Computed values

When a Ga atom (neighbours O at 1.90, 1.91, 1.92, 1.98 and 2.14 Å; nearest metal Zn at 2.78 Å) in amorphous indium gallium zinc oxide with an atomic ratio of In:Ga:Zn = 2:1:3 (defect-free, quenched sample 7) is calculated with r2SCAN ΔSCF (remark: not checked against measurements; a learned potential made the glass), the ΔBE(Ga 2p) relative to the Ga mean in the defect-free film is 0.13 eV.
When an O atom (neighbours Ga at 1.86 Å (which has 4 O), Ga at 1.87 Å (5 O), In at 2.17 Å (6 O); 2.9 Å from the defect) at an O vacancy holding one H (charge +1; as H on metal; the missing O was bonded to 1 In, 1 Ga and 1 Zn; nearest metals Zn at 1.8 Å, In at 2.0 Å, Ga at 2.5 Å, Ga at 3.3 Å and In at 3.7 Å) in InGaZnO4 (amorphous, quench rate = 3 K/ps) is calculated with r2SCAN (remark: such values missed their lab check; a learned potential made the glass; the sign means little, as η is near 1), the ¹⁷O quadrupole coupling constant (C_Q) is -4.13 MHz and the η_Q is 0.97.
When the elementary step AlH(CH3)2I* → AlH(CH3)I* + CH3* over Al/Cu-terminated η2-CuAl(001) with lattice axes ordered b < c < a is calculated with RPBE//rev-vdW-DF2 (remark: this method puts whole depositions too far uphill), the ΔE of reaction with adsorbates at infinite separation is -0.37 eV.
When Ta on Al's site in wurtzite AlN [P63mc] (net spin 2 μB at charge 0 and 3 μB at charge -1) is calculated with DD-r2SCAN (remark: such values missed their lab check), the reorganisation energy λ for q = 0, starting at the q = -1 equilibrium geometry is 1.23 eV, the dimensionless Huang–Rhys coupling constant S for the defect relaxing in charge state 0 from its charge -1 geometry is 47, the 1D effective phonon energy ħΩ, charge 0, 0/-1 CCD is 23 meV, the reorganisation energy λ for q = -1, starting at the q = 0 equilibrium geometry is 0.96 eV, the dimensionless Huang–Rhys coupling constant S for the defect relaxing in charge state -1 from its charge 0 geometry is 38 and the 1D effective phonon energy ħΩ, charge -1, 0/-1 CCD is 21 meV.
We ran PBEsol on the (N_B–H_i) defect complex in h-BN (at the measured lattice, charge 0, Cs symmetry, local vibrational mode: the only one, mainly a stretch of N-H) and found that its ν_harm is 3491 1/cm.
When the (W_Hf–O_i) defect complex in HfO4Zr [Pc, No. 7] (polar orthorhombic phase, Hf and Zr in alternate (001) planes, charge -2, spin 1, about C1 symmetry, nucleus: Zr with 8 O at 2.06 to 2.87 Å, 3.51 Å from the atom with the most spin) is calculated with HSE06 (remark: hardly checked against measurements for such a metal; the isotropic part lacks core polarization), the ⁹¹Zr anisotropic hyperfine coupling constant b (A∥ = a + 2b) is -0.32 MHz.
We ran ωB97X-D3(BJ) on the reactant complex (RC) for the ligand-exchange reaction TiH2Cl2 + BH3 → TiH3Cl + BH2Cl in the gas phase (singlet) and found that its d(B–Cl) for the bond formed by the reaction is 3.69 Å and its Mayer bond order of the new B–Cl bond made by the reaction is 0.00.
We ran r2SCAN+rVV10 on the band of the rock of CH3 bonded to C (mixed with the C-C stretch of CH3 bonded to C; the highest in wavenumber of 8 such; 2 modes per cell) at the reacting site after the step SiH3(NiPr2) → SiH3* + NiPr2* on clean (110) surface of molybdenum (1.1 nm² cell) (remark: the product may have lower forms) and found that its share of the assigned vibration in the band is 54 %.